Computed values

the reaction CH2* → CH* + H* on N-terminated ε-TaN(10-11) by rev-vdW-DF2 -> breaking C-H bond distance at the TS 1.66 Å, rigid-slab imaginary frequency at the first-order saddle point, given as a positive number 805 cm^-1, net Bader charge on the adsorbate in the activated complex -1.22 e, ZPE difference between transition state and initial state -0.09 eV
loss of one H atom from adsorbed CH₃CH(CH₃)OH to the Rh(111) surface, leaving CH₃C(CH₃)OH* and H*, at a CO precoverage of 9.9 per nm², A = 1.01 nm² by rev-vdW-DF2 (remark: the barrier may be too low, as DFT didn't follow the whole path) -> breaking C-H bond distance at the TS 1.62 Å, rigid-slab imaginary frequency at the first-order saddle point, given as a positive number 496 cm^-1, net Bader charge on the adsorbate in the activated complex 0.50 e, ZPE difference between transition state and initial state -0.17 eV
the reaction Ru(chd)(CO)3* → Ru(cyclo[CH2CHCHCHCHCH])(CO)3* + H* on Ru(10-11), chd: 1,3-cyclohexadiene by rev-vdW-DF2 -> breaking C-H bond distance at the TS 1.50 Å, rigid-slab imaginary frequency at the first-order saddle point, given as a positive number 870 cm^-1, net Bader charge on the adsorbate in the activated complex -1.29 e, ZPE difference between transition state and initial state -0.15 eV
the reaction Co(acac)* → Co(CH3C(O)CHC(CH2)O)* + H* on Co(0001), acac: acetylacetonate by rev-vdW-DF2 -> breaking C-H bond distance at the TS 1.44 Å, rigid-slab imaginary frequency at the first-order saddle point, given as a positive number 792 cm^-1, net Bader charge on the adsorbate in the activated complex -0.47 e, ZPE difference between transition state and initial state -0.09 eV
reaction CH3CH2C* → CH3CHC* + H* on Si-terminated ZrSi2(021) (axes c < a < b) by rev-vdW-DF2 -> breaking C-H bond distance at the TS 1.42 Å, rigid-slab imaginary frequency at the first-order saddle point, given as a positive number 859 cm^-1, net Bader charge on the adsorbate in the activated complex -1.48 e, ZPE difference between transition state and initial state -0.15 eV
elementary step CH₃CH₂CHC* + * → CH₃CHCHC* + H* on Mo₃Si(110) with Si termination by rev-vdW-DF2 -> breaking C-H bond distance at the TS 1.64 Å, rigid-slab imaginary frequency at the first-order saddle point, given as a positive number 964 cm^-1, net Bader charge on the adsorbate in the activated complex -1.38 e, ZPE difference between transition state and initial state -0.16 eV
surface dissociation step CH₂CHCC* + * → CHCHCC* + H* on Al/Ir-terminated IrAl(110) by rev-vdW-DF2 -> breaking C-H bond distance at the TS 1.44 Å, rigid-slab imaginary frequency at the first-order saddle point, given as a positive number 715 cm^-1, net Bader charge on the adsorbate in the activated complex -1.06 e, ZPE difference between transition state and initial state -0.13 eV
the reaction Me-amd* → CH3NC(CH2)NCH3* + H* on Si-terminated IrSi(011) (axes b < a < c), Me-amd: N,N'-dimethylacetamidinate by rev-vdW-DF2 -> breaking C-H bond distance at the TS 1.48 Å, rigid-slab imaginary frequency at the first-order saddle point, given as a positive number 714 cm^-1, net Bader charge on the adsorbate in the activated complex -1.11 e, ZPE difference between transition state and initial state -0.21 eV
*CH₂ → *CH + *H over Mo(321) by rev-vdW-DF2 -> breaking C-H bond distance at the TS 1.46 Å, rigid-slab imaginary frequency at the first-order saddle point, given as a positive number 799 cm^-1, net Bader charge on the adsorbate in the activated complex -1.05 e, ZPE difference between transition state and initial state -0.11 eV
reaction Mo((CH3)3CN)2(N(CH3)2)2* → Mo(CH3C(CH2)(CH3)N)((CH3)3CN)(N(CH3)2)2* + H* on Mo/N-terminated β-Mo2N(001) by rev-vdW-DF2 (remark: the program warned about an electronic state) -> breaking C-H bond distance at the TS 1.55 Å, rigid-slab imaginary frequency at the first-order saddle point, given as a positive number 1012 cm^-1, net Bader charge on the adsorbate in the activated complex -1.69 e, ZPE difference between transition state and initial state -0.16 eV
reaction Ni(CH2CHCH2)(Cp)* → Ni(CH2CHCH)(Cp)* + H* on Al/Ni-terminated NiAl(110) by rev-vdW-DF2 -> breaking C-H bond distance at the TS 1.67 Å, rigid-slab imaginary frequency at the first-order saddle point, given as a positive number 593 cm^-1, net Bader charge on the adsorbate in the activated complex -0.23 e, ZPE difference between transition state and initial state -0.20 eV
the reaction CH3CH2CH2C* → CH3CH2CHC* + H* on Si-terminated CoSi2(111) by rev-vdW-DF2 -> breaking C-H bond distance at the TS 1.61 Å, rigid-slab imaginary frequency at the first-order saddle point, given as a positive number 1001 cm^-1, net Bader charge on the adsorbate in the activated complex -1.13 e, ZPE difference between transition state and initial state -0.17 eV
the reaction Ir(MeCp)(chd)* → Ir(cyclo[CH2CHCHCHCHCH])(MeCp)* + H* on Ir(111) precovered with 1.2 (MeCp) per nm², 1.61 nm² cell, chd: 1,3-cyclohexadiene by rev-vdW-DF2 -> breaking C-H bond distance at the TS 1.54 Å, rigid-slab imaginary frequency at the first-order saddle point, given as a positive number 794 cm^-1, net Bader charge on the adsorbate in the activated complex 0.07 e, ZPE difference between transition state and initial state -0.15 eV
the reaction cyclo[CH(CH2CH3)CH2CH2CH2CH2]* → cyclo[C(CH2CH3)CH2CH2CH2CH2]* + H* on Si-terminated NiSi2(111) by rev-vdW-DF2 -> breaking C-H bond distance at the TS 1.60 Å, rigid-slab imaginary frequency at the first-order saddle point, given as a positive number 1138 cm^-1, net Bader charge on the adsorbate in the activated complex -0.36 e, ZPE difference between transition state and initial state -0.15 eV
surface reaction CH₃NC(CH₃)NCH₂(ads) + O(ads) → CH₃NC(CH₃)NCH(ads) + OH(ads) on Ni(111) by rev-vdW-DF2 -> breaking C-H bond distance at the TS 1.40 Å, H···O distance in the TS geometry (bond making) 1.29 Å, rigid-slab imaginary frequency at the first-order saddle point, given as a positive number 1549 cm^-1, net Bader charge on the adsorbate in the activated complex -1.19 e, ZPE difference between transition state and initial state -0.16 eV
elementary step CH₃C* + * → CH₂C* + H* on Mo₅Si₃(110) with Si termination by rev-vdW-DF2 -> breaking C-H bond distance at the TS 1.51 Å, rigid-slab imaginary frequency at the first-order saddle point, given as a positive number 786 cm^-1, net Bader charge on the adsorbate in the activated complex -1.71 e, ZPE difference between transition state and initial state -0.11 eV